{"formula": "CaMg₇Cd₂₄Te₃₂", "sg": "No. 42", "case": "(113) surface", "xc": "DFT (r2SCAN)", "surface energy σ [J m⁻²]": 0.42}
{"formula": "TaMo", "sg": "No. 65", "case": "(001) surface", "xc": "r2SCAN+rVV10", "surface energy σ [J m⁻²]": 3.26}
{"formula": "Cs₂PbTe₃", "sg": "No. 12", "case": "(101̄) surface", "xc": "r2SCAN+rVV10", "remark": "perhaps lowered by a distortion", "surface energy σ [J m⁻²]": 0.20}
{"formula": "CuHg2Te3", "sg": "Imm2", "case": "(010) surface", "xc": "r2SCAN+rVV10", "surface energy σ [J m⁻²]": 0.35}
{"formula": "Y₃In", "sg": "No. 194", "case": "(303̄1) surface", "xc": "DFT (r2SCAN)", "surface energy σ [J m⁻²]": 1.02}
{"formula": "elemental thallium", "sg": "No. 194", "case": "(0001) surface", "measured": "Tl (phase not stated): mean surface energy 0.562 J/m² (525 to 559 K)", "xc": "r2SCAN+rVV10", "surface energy σ [J m⁻²]": 0.51}
{"formula": "K₂AgBiCl₆", "sg": "No. 225", "case": "(221) surface", "xc": "r2SCAN+rVV10", "remark": "perhaps lowered by a distortion", "surface energy σ [J m⁻²]": 0.26}
{"formula": "Cd₃Zn₁₂CoSe₁₆", "sg": "No. 217", "case": "(321) surface", "xc": "DFT (r2SCAN)", "remark": "may be polar", "surface energy σ [J m⁻²]": 0.60}
{"formula": "Sr5Bi2O2", "sg": "Ima2", "case": "(100) surface", "xc": "DFT (r2SCAN)", "surface energy σ [J m⁻²]": 0.53}
{"formula": "La₁₁BiGa₂₀O₄₈", "sg": "No. 22", "case": "(011) surface", "xc": "DFT (r2SCAN)", "surface energy σ [J m⁻²]": 1.23}
{"formula": "Mg3In", "sg": "R-3m", "case": "(0001) surface", "xc": "r2SCAN+rVV10", "surface energy σ [J m⁻²]": 0.64}
{"formula": "thallium indium sulfide-III", "case": "(101̄0) surface", "xc": "DFT (r2SCAN)", "surface energy σ [J m⁻²]": 0.32}
{"formula": "LiIn₃As₂S₂", "sg": "No. 115", "case": "(114) surface", "xc": "DFT (r2SCAN)", "surface energy σ [J m⁻²]": 0.53}
{"formula": "TlAgTe", "sg": "No. 62", "case": "(301) surface", "xc": "r2SCAN+rVV10", "remark": "perhaps lowered by a distortion", "surface energy σ [J m⁻²]": 0.42}
{"formula": "ordered Zr₀.₁₂₅Ti₀.₈₇₅O₂", "sg": "No. 1", "case": "(011̄) surface", "xc": "DFT (r2SCAN)", "surface energy σ [J m⁻²]": 1.15}
{"formula": "Zr₄Zn₂O", "sg": "No. 12", "case": "(001) surface", "xc": "DFT (r2SCAN)", "surface energy σ [J m⁻²]": 1.81}
{"formula": "BaAu3In3", "sg": "Pmmn", "case": "(100) surface", "xc": "r2SCAN+rVV10", "surface energy σ [J m⁻²]": 0.94}
{"formula": "Nb7Ru6B8", "sg": "P6/m", "case": "(21-30) surface", "xc": "DFT (r2SCAN)", "surface energy σ [J m⁻²]": 3.25}
{"formula": "Mg₈Pt₄B", "sg": "No. 227", "case": "(100) surface", "xc": "DFT (r2SCAN)", "surface energy σ [J m⁻²]": 1.33}
{"formula": "Rb₂PtC₂", "sg": "No. 164", "case": "(101̄0) surface", "xc": "DFT (r2SCAN)", "surface energy σ [J m⁻²]": 0.25}
{"formula": "CaZnSi", "sg": "P-6m2", "case": "(10-13) surface", "xc": "DFT (r2SCAN)", "surface energy σ [J m⁻²]": 1.14}
{"formula": "RbPt₄Ge₄", "sg": "No. 87", "case": "(100) surface", "xc": "DFT (r2SCAN)", "remark": "perhaps lowered by a distortion", "surface energy σ [J m⁻²]": 0.73}
{"formula": "Be₇Cd₈ZnSi₁₆As₃₂", "sg": "No. 82", "case": "(100) surface", "xc": "DFT (r2SCAN)", "surface energy σ [J m⁻²]": 1.44}
{"formula": "ZrNb₂Fe₉", "sg": "No. 166", "case": "(101̄4) surface", "xc": "DFT (r2SCAN)", "surface energy σ [J m⁻²]": 2.66}
{"formula": "Pd₃Ag₅", "sg": "No. 65", "case": "(221) surface", "xc": "DFT (r2SCAN)", "surface energy σ [J m⁻²]": 1.11}
{"formula": "NdMg₂Ag", "sg": "No. 225", "case": "(100) surface", "xc": "DFT (r2SCAN)", "surface energy σ [J m⁻²]": 0.92}
{"formula": "Fe₃Co₅", "sg": "No. 65", "case": "(110) surface", "xc": "DFT (r2SCAN)", "surface energy σ [J m⁻²]": 2.77}
{"formula": "Hf₆FeGa₂", "sg": "No. 189", "case": "(213̄0) surface", "xc": "DFT (r2SCAN)", "surface energy σ [J m⁻²]": 1.93}
{"formula": "RbNbSBr4", "sg": "P4/n", "case": "(211) surface", "xc": "DFT (r2SCAN)", "surface energy σ [J m⁻²]": 0.06}
{"formula": "Sc2NiSi3", "sg": "Pmmn", "case": "(001) surface, no spin", "xc": "DFT (r2SCAN)", "surface energy σ [J m⁻²]": 1.27}
{"formula": "Mg₄Al₆O₁₂S", "sg": "No. 217", "case": "(310) surface", "xc": "DFT (r2SCAN)", "remark": "may be polar", "surface energy σ [J m⁻²]": 2.11}
{"formula": "ThAl₁₂", "sg": "No. 139", "case": "(101) surface", "xc": "DFT (r2SCAN)", "surface energy σ [J m⁻²]": 1.03}